Simulation summary

pristine In0.5Ga0.5As(110), surface Ga atom (bonded to 3 As, and to Cl of the adsorbate; 0.4 Å below the adsorbate-free surface's top heavy atom) beside reacted SiH2Cl2 (split into ClH2Si (on As) and Cl (on Ga)), coverage 0.69 per nm²; PBEsol ΔSCF on r2SCAN+rVV10 geometries (remark: its lab check passed, but had no case like this; the alloy is an ordered stand-in; other products may be lower); core-level Ga 2p3/2 binding-energy shift (relative to the substrate's own line): 0.11 eV
amorphous HfO2 with 6.7 F per nm², Ga atom (bonded to 3 C, and to O of the surface) of intact adsorbed GaMe3, coverage 0.84 per nm²; PBEsol ΔSCF on r2SCAN+rVV10 geometries (remark: not checked against measurements; one small patch, and a learned potential made the glass; the surface is metastable, as it has a lower form); core-level Ga 2p3/2 binding-energy shift (relative to Ga bonded to 3 C in gaseous GaMe3): -0.85 eV
bare GaN(10-10), surface Ga atom (bonded to 3 N, and to N of the adsorbate; 0.1 Å below the adsorbate-free surface's top heavy atom; one of 2 alike) beside intact adsorbed N2H4, coverage 1.01 per nm²; PBEsol ΔSCF on r2SCAN+rVV10 geometries (remark: its lab check passed, but had no case like this); core-level Ga 2p3/2 binding-energy shift (relative to the substrate's own line): 0.38 eV
clean β-Ga2O3(010) surface, surface Ga atom (bonded to 3 O, and to Cl of the adsorbate; 0.1 Å below the adsorbate-free surface's top heavy atom) beside reacted Cl2 (split into Cl (on O) and Cl (on Ga)), coverage 0.73 per nm²; r2SCAN ΔSCF on r2SCAN+rVV10 geometries (remark: its lab check passed, but had no case like this; the surface is metastable, as it has a lower form; other products may be lower); core-level Ga 2p3/2 binding-energy shift (relative to the substrate's own line): 0.20 eV; initial-state part of the Ga 2p3/2 shift (relative to the substrate's own line): 0.25 eV; final-state (screening) part of the Ga 2p3/2 shift (relative to the substrate's own line): -0.05 eV
pristine GaAs(110), surface Ga atom (bonded to 3 As, and to F of the adsorbate; 2.4 Å below the adsorbate-free surface's top heavy atom) beside reacted ClF3 (split into Cl (on As), F (on As) and 2 × F (on Ga)), coverage 0.74 per nm²; PBEsol ΔSCF on r2SCAN+rVV10 geometries (remark: its lab check passed, but had no case like this; other products may be lower); core-level Ga 2p3/2 binding-energy shift (relative to the substrate's own line): 0.43 eV
a-InGaZnO4 functionalized with OH at 6.9 groups/nm², surface Ga atom (bonded to 5 O; 4.8 Å below the adsorbate-free surface's top heavy atom) beside the adsorbed product of the step O-H* + O-Ta(NMe2)4* → (O)2Ta(NMe2)3* + HNMe2 (earlier: Ta(NMe2)5 binds at O-H and loses NMe2 as HNMe2), coverage 0.86 per nm²; PBEsol ΔSCF on r2SCAN+rVV10 geometries (remark: its lab check passed, but had no case like this; one small patch, and a learned potential made the glass; the surface is metastable, as it has a lower form; the product may have lower forms); core-level Ga 2p3/2 binding-energy shift (relative to the substrate's own line): 0.01 eV